Calculated properties

Task: estimate the DFT-r2SCAN result for the neutral N_i defect in Pd7Fe (Fm-3m) (supercell size: 32 atoms).
Answer: largest shift of a host atom 0.110 Å

Q: What does BEEF-vdW give for the (100) surface plane of Sc5SiS5 (C2/m) (5.5 Å thick)?
A: The calculated band gap is 0.00 eV.

Q: What does DFT-r2SCAN give for Mn8Si (I4/mmm) (remark: without LO-TO splitting)?
A: The highest zone-center phonon is 354 cm-1.

Task: estimate the HISS result for the (100) surface plane of AlV8Ge2 (C2/m) (10.8 Å thick) (remark: doubtful: it includes the strain energy of another functional's geometry).
Answer: surface energy 2.39 J/m2

Q: What does DFT-r2SCAN give for the Ti_Si defect in gupeiite (Fe3Si) (substituted fraction x = 1/8) (remark: doubtful)?
A: The lattice constant a is 5.656 Å, the mean distance from the doped site to its 8 nearest neighbours is 2.481 Å and the change in volume per atom is 1.847 %.

Task: estimate the PBE0 result for Ni substituting for Li in Li2CuO2 (C2/m) (1 in 12) (remark: doubtful).
Answer: calculated widest gap near the Fermi level 1.262 eV

Task: estimate the SOGGA result for the (100) surface plane of Ca2Sr5 (C2/c) (9.1 Å thick).
Answer: work function 2.49 eV

Q: What does SevenNet-l3i5+D3(BJ) (machine-learned potential) give for the (101) surface of NaTlO2 (I41/amd) (4.3 Å film)?
A: The surface energy is 0.73 J/m2.

Q: What does PET-MAD-S 1.6 (machine-learned potential) give for NbTa5W (Cm)?
A: The formation energy is -0.02 eV/atom.

Q: What does DFT-PBEsol give for the neutral V_Pd defect (next to 2 Mg, 4 Mn and 6 Pd) in Pd5Mn2Mg (I4/mmm) (supercell size: 32 atoms)?
A: The density of states within about 0.4 eV of the Fermi level is 0.460 states/eV per atom, the net spin moment of the cell is 0.048 μB and the largest spin moment on one atom is 3.760 μB.

Task: estimate the DFT-PBEsol result for AlPd8Fe2 (C2/m).
Answer: longitudinal speed of sound in a polycrystal 5.092 km/s, transverse speed of sound in a polycrystal 2.445 km/s and elastic Debye temperature 339.1 K

Q: What does DFT-r2SCAN give for the (001) surface plane of MnSb2 (Pa-3) (12.9 Å thick)?
A: The density of states within about 0.2 eV of the Fermi level is 0.325 states/eV per atom, the spin polarisation near the Fermi level is 8.27 % and the largest spin moment on one atom is 3.774 μB.

Task: estimate the DFT-HSE06 result for the neutral H_i defect in RhBa6Sb2 (P31m) (27-atom supercell, elemental reference states) (remark: doubtful: it includes the strain energy of another functional's geometry).
Answer: formation energy -0.79 eV

Q: What does DFT-r2SCAN give for the neutral V_O defect (site 2 of 2) in CrCuO4 (C2/c) (36-atom supercell, elemental reference states) (remark: doubtful: it includes the strain energy of another functional's geometry)?
A: The formation energy is 0.90 eV.

Q: What does rVV10 give for the neutral Zn_Be defect in ZnBeSe2 (Pmc21) (32-atom supercell, elemental reference states) (remark: doubtful: it includes the strain energy of another functional's geometry)?
A: The formation energy is 0.39 eV.

Task: estimate the DFT-PBEsol result for the (010) surface plane of ZnCdMg2S4 (Cm) (9.9 Å thick).
Answer: electron affinity 3.67 eV